First-principles data

Compound  Case  Method  Remark  Result
the aqueous equilibrium [Sn(OH)6]²⁻ + C2H5NO2 ⇌ [Sn(C2H4NO2)(OH)5]²⁻ + H2O  ligand, in any protonation state: glycinate  ωB97M-V/SMD//B3LYP-D4 with 12 explicit outer waters  not checked against measurements, and ωB97M-V/SMD's mean absolute error on binding constants is 2.5 log units  log K value for the reaction at 25 °C 1.1; standard-state reaction Gibbs free energy (25 °C) -6.2 kJ mol⁻¹
the aqueous equilibrium [Zr(C2H3O2)(OH)(H2O)5]²⁺ + C2H4O2 ⇌ [Zr(C2H3O2)2(H2O)4]²⁺ + 2 H2O  ligand, in any protonation state: acetate  ωB97M-V/SMD//B3LYP-D4 with 12 explicit outer waters  not checked against measurements, and ωB97M-V/SMD's mean absolute error on binding constants is 2.5 log units  log K value for the reaction at 25 °C 1.6; standard-state reaction Gibbs free energy (25 °C) -9.0 kJ mol⁻¹
complexation reaction [WO₄]²⁻ + C₂H₄O₃ = [WO₂(C₂H₂O₃)(OH)₂]²⁻ in water  ligand, in any protonation state: glycolate  r²SCAN-D4/SMD//B3LYP-D4 with 12 explicit outer waters  not checked against measurements, and ωB97M-V/SMD's mean absolute error on binding constants is 2.5 log units  log K value for the reaction at 25 °C 4.4
reaction [TeF₂(OH)₂(H₂O)] + HF ⇌ [TeF₃(OH)(H₂O)] + H₂O in aqueous solution  -  r²SCAN-D4/SMD//B3LYP-D4 with 12 explicit outer waters  not checked against measurements, and ωB97M-V/SMD's mean absolute error on binding constants is 2.5 log units  log K value for the reaction at 25 °C -0.6